two-step (AB) thermal ALD of W on single-crystal W(110), A = WBr5, B = (CH3)2NNH2, doses: 10 Pa for 2 s then 100 Pa for 10 s, with 5 s purges | a mean-field microkinetic model on RPBE//rev-vdW-DF2 (worse than guessing on published processes) (remark: this model missed its lab check; saturation is unsure, as dense layers rebuild the surface; etching, with solid C favoured; that may be false, as this functional puts deposition too far uphill; not yet steady; etching may be this functional's error) | net areal density of W atoms added per cycle at 400 °C: -0.62 atoms/nm²